DFT results

* rhombohedral RuSc₂PbO₆ (R3), under biaxial strain of +2% in the (0001) plane, other dimensions fixed: HSE06 hybrid DFT total magnetic moment per atom 0.20 μB/atom
* orthorhombic TiAgCuFr₂Te₄ (C222): r2SCAN+D3(BJ) mean high-frequency relative permittivity 6.345, long-wavelength index of refraction (isotropic average) 2.519
* rhombohedral ScLaAsTe (R3m): DFT (PBEsol) volume 26.1 Å³/atom
* trigonal SnAl₂Fe₃ (P3̄m1): r2SCAN meta-GGA lowest ω_opt(Γ) (< 0 if imaginary) 21.44 1/cm
* Rh2CuSn (Fm-3m), on the lattice of Rh2CuGe: r2SCAN meta-GGA density of states within about 0.2 eV of the Fermi energy 0.327 states/eV per atom, ⟨vF⟩ 5.954 10⁵ m/s
* monoclinic NbTaAs₄ (Cm): WC formation enthalpy -0.55 eV per atom
* cubic VRhBa₂O₆ (Fm3̄m): DFT (PBEsol) compression modulus 184 GPa
* AuSnSb2 (Cmmm): DFT (PBEsol) lowest ω_opt(Γ) (< 0 if imaginary) 61.86 1/cm